Computed values

At the DFT-r2SCAN level, CsAg(NO3)2 (No. 12) shows a magnetic moment per atom of 0.00 Bohr magnetons per atom.
At the optB86b-vdW level, PtTeIBr (No. 11) shows a magnetic moment per atom of 0.00 Bohr magnetons per atom.
At the r2SCAN+rVV10 level, PaN2 (No. 225) (remark: the magnetic order is undecided) shows a magnetic moment per atom of 0.20 Bohr magnetons per atom.
According to HSE06+D3, Pb2Cu2Ge3O9 (No. 143) has a magnetic moment per atom of 0.00 Bohr magnetons per atom.